DFT results

Cd substituting for Sb (site 1 of 2) in a sheet of GeSb2Te4 (1 in 8) was studied in HSE03 (remark: doubtful), where its total spin magnetic moment of the cell equals 0.500 μ_B and its max. atomic spin moment m_s equals 0.035 μ_B.
As substituting for Se (site 2 of 3) in SnSSe (P3m1) (1 in 12) was studied in LAK (remark: doubtful: the moment doesn't fit the electron count, so bands are partly filled on this k-mesh), where its total spin magnetic moment of the cell equals 0.778 μ_B and its max. atomic spin moment m_s equals 0.196 μ_B.
Within DFT (PBE), a neutral H interstitial in Co3O4 (Fd-3m) (28-atom cell) (remark: doubtful) is found to have a total spin magnetic moment of the cell of 1 μ_B and a max. atomic spin moment m_s of 2.223 μ_B.
Antimony at the tellurium position (Sb_Te) in bismuth tellurochloride (BiTeCl) (P63mc) (12.5% Sb-doped, at a (0001) biaxial strain of +4.5% (ordered structure's axes)) was studied in HSE06 hybrid DFT (remark: doubtful), where its total spin magnetic moment of the cell equals 1 μ_B.